First-principles data

r2SCAN predicts that decohesion at a (100) layer of niobium atoms substituting for titanium in TiN (titanium nitride) (Fm-3m) (1 Nb per 4 primitive 2D cells (2.79 nm⁻²), neutral cell, cleavage plane between layers 2.12 Å apart, both faces expose Ti and N) (remark: not checked against measurements) has a segregation energy per Nb atom from the bulk to the relaxed fracture surface (negative for an embrittler) of -0.21 eV, a relative shift of the relaxed separation work from the pure-crystal value of -3.2 % and a relaxed work of separation W_sep (both surfaces combined) of 2.86 J m-2.